First-principles data

C9H4Cl3IO [P-1], at 1.5 GPa | rVV10 (remark: doubtful) | CBM effective mass: 2.22 m_0
Cs4Tl4Te4SeS [P-1] | GAM | mean atomic volume: 47.6 Å3/atom
MgN₂Zr [I4₁/amd, #141] | PET-MAD-S 1.6 (machine-learned potential) | formation energy per atom: -1.67 eV per atom
LiS₂TlZn [I4̄m2, #119] | DFT (PBEsol) | incompressibility: 41 GPa